First-principles data

Calculations on 15R-silicon carbide (space group R3m) with BLYP (remark: doubtful: it includes the strain energy of another functional's geometry) yield an energy of formation of -0.26 eV per atom. When it is measured, the formation enthalpy is -65.6 kJ/mol, or -0.34 eV/atom (15R, 298 K).

With r²SCAN, we obtain for ordered Ba₀.₅Sr₀.₅Al₄ (space group Cmmm) (remark: doubtful: it includes the strain energy of another functional's geometry) an energy of formation of -0.27 eV per atom.

With MACE-MPA-0 (machine-learned potential), we obtain for barium cobalt platinum arsenide (BaCoPtAs₂) (space group I4̄m2) (remark: not the ground state) an energy of formation of -0.62 eV per atom.

Calculations on GePb₂O₆ (space group C222) with GGA-PBE (remark: doubtful) yield an energy of formation of -0.81 eV per atom.

With PBE+D3(BJ), we obtain for PVS₂Se₂ (space group P3m1) an energy of formation of -0.32 eV per atom.

With LDA, we obtain for cesium copper vanadium nitride (CsCuVN₂) (space group P4̄m2) (remark: doubtful: it includes the strain energy of another functional's geometry) an energy of formation of -0.49 eV per atom.

Calculations on ordered Ge₀.₅Sn₀.₅O (space group Pma2) with MACE-MPA-0 (machine-learned potential) (remark: doubtful: it includes the strain energy of another functional's geometry) yield an energy of formation of -1.29 eV per atom.

With GGA-PBE, we obtain for silver zinc tin hydride (Ag₂ZnSnH₈) (space group P3m1) an energy of formation of 0.46 eV per atom.

With PET-OMat-S (machine-learned potential), we obtain for AlNbC2 (space group P63mc) an energy of formation of 0.08 eV per atom.

Calculations on Na2PbSnO4 (space group P-6m2) with GGA-PBEsol (remark: doubtful: it includes the strain energy of another functional's geometry) yield an energy of formation of -1.38 eV per atom.

Calculations on ordered PbS₀.₂Se₀.₈ (space group R3m) with AM05 (remark: doubtful: it includes the strain energy of another functional's geometry) yield an energy of formation of -0.35 eV per atom.

With r²SCAN, we obtain for Ge₃SSe₅ (space group P3m1) (remark: doubtful: it includes the strain energy of another functional's geometry) an energy of formation of -0.16 eV per atom.